First-principles data

crystal	space group	case	method	result
intermetallic Ag₃Cu₃Sn₂	P4mm	Al incorporated on the Sn sublattice (next to 4 Ag and 8 Cu), 1 in every 8 substituted	DFT-r2SCAN	substitution energy -0.62 eV
TaSSe	R3m	freestanding sheet, 4 monolayers	r2SCAN+D3(BJ)	mean distance to the nearest neighbour 2.509 Å; height between the outermost atoms 22.09 Å; mean spacing of the layers 6.294 Å